Computed values

| crystal | system | functional | remark | result |
|---|---|---|---|---|
| oxygen vacancy (V_O) in amorphous indium gallium oxide with In:Ga = 3:1 | 180-atom cell, configuration 8 | r²SCAN + transition-state theory | a learned potential made the glass; not checked against measurements; corrected for the glass's own relaxation | defect diffusivity at 100 °C in charge state +2, as log10(D in cm²/s) -17.6; defect diffusivity at 200 °C in charge state +2, as log10(D in cm²/s) -14.0; defect diffusivity at 300 °C in charge state +2, as log10(D in cm²/s) -11.6; defect diffusivity at 400 °C in charge state +2, as log10(D in cm²/s) -10.0 |
| H at an interstitial site in amorphous In-W-Zn oxide (In:W:Zn = 3:1:2 at. ratio) | 155-atom cell, configuration 3 | r²SCAN + transition-state theory | a learned potential made the glass; the activation energy is too high, to judge by measurements on In-Ga-Zn oxides | log10 D_eff [cm²/s] (T = 100 °C, E_F = CBM, trapping at q = -1) -18.1; log10 D_eff [cm²/s] (T = 200 °C, E_F = CBM, trapping at q = -1) -14.6; log10 D_eff [cm²/s] (T = 300 °C, E_F = CBM, trapping at q = -1) -12.4; log10 D_eff [cm²/s] (T = 400 °C, E_F = CBM, trapping at q = -1) -10.8 |
| interstitial hydrogen in low-density amorphous InGaZnO4 (5.24 g/cm³) | 168-atom cell, configuration 5 | HSE06 + transition-state theory with r²SCAN prefactors | a learned potential made the glass; the activation energy is too high, to judge by measurements | log10 D_eff [cm²/s] (T = 100 °C, E_F = CBM, trapping at q = -1) -14.8; log10 D_eff [cm²/s] (T = 200 °C, E_F = CBM, trapping at q = -1) -12.0; log10 D_eff [cm²/s] (T = 300 °C, E_F = CBM, trapping at q = -1) -10.3; log10 D_eff [cm²/s] (T = 400 °C, E_F = CBM, trapping at q = -1) -9.1 |
| oxygen vacancy in amorphous indium–gallium–zinc oxide (In:Ga:Zn atomic ratio 1:3:2) | 168-atom cell, configuration 5 | HISS + transition-state theory with r²SCAN prefactors | a learned potential made the glass; not checked against measurements | defect diffusivity at 100 °C in charge state +2, as log10(D in cm²/s) -24.4; defect diffusivity at 200 °C in charge state +2, as log10(D in cm²/s) -19.4; defect diffusivity at 300 °C in charge state +2, as log10(D in cm²/s) -16.2; defect diffusivity at 400 °C in charge state +2, as log10(D in cm²/s) -13.9 |
| hydrogen interstitial defect in a-In-W-O, In/W = 5/1 | 165-atom cell, configuration 2 | HISS + transition-state theory with r²SCAN prefactors | a learned potential made the glass; the activation energy is too high, to judge by measurements on In-Ga-Zn oxides | defect diffusivity at 100 °C in charge state +1, as log10(D in cm²/s) -23.3; defect diffusivity at 200 °C in charge state +1, as log10(D in cm²/s) -18.6; defect diffusivity at 300 °C in charge state +1, as log10(D in cm²/s) -15.5; defect diffusivity at 400 °C in charge state +1, as log10(D in cm²/s) -13.4 |
| oxygen vacancy in amorphous indium–gallium–zinc oxide (In:Ga:Zn atomic ratio 4:1:1) | 174-atom cell, configuration 3 | HISS + transition-state theory with r²SCAN prefactors | a learned potential made the glass; not checked against measurements | log10 D_eff [cm²/s] (T = 100 °C, E_F = CBM, trapping at q = 0) -18.2; log10 D_eff [cm²/s] (T = 200 °C, E_F = CBM, trapping at q = 0) -14.3; log10 D_eff [cm²/s] (T = 300 °C, E_F = CBM, trapping at q = 0) -11.7; log10 D_eff [cm²/s] (T = 400 °C, E_F = CBM, trapping at q = 0) -9.9 |
| hydrogen interstitial defect in a-In-Mg-O, In/Mg = 5/1 | 145-atom cell, configuration 6 | HISS + transition-state theory with r²SCAN prefactors | a learned potential made the glass; the activation energy is too high, to judge by measurements on In-Ga-Zn oxides | defect diffusivity at 100 °C in charge state +1, as log10(D in cm²/s) -21.5; defect diffusivity at 200 °C in charge state +1, as log10(D in cm²/s) -17.3; defect diffusivity at 300 °C in charge state +1, as log10(D in cm²/s) -14.5; defect diffusivity at 400 °C in charge state +1, as log10(D in cm²/s) -12.6 |
| hydrogen interstitial defect in a-In-Si-O, In/Si = 5/1 | 155-atom cell, configuration 3 | r²SCAN + transition-state theory | a learned potential made the glass; the activation energy is too high, to judge by measurements on In-Ga-Zn oxides | defect diffusivity at 100 °C in charge state +1, as log10(D in cm²/s) -20.5; defect diffusivity at 200 °C in charge state +1, as log10(D in cm²/s) -16.4; defect diffusivity at 300 °C in charge state +1, as log10(D in cm²/s) -13.7; defect diffusivity at 400 °C in charge state +1, as log10(D in cm²/s) -11.9 |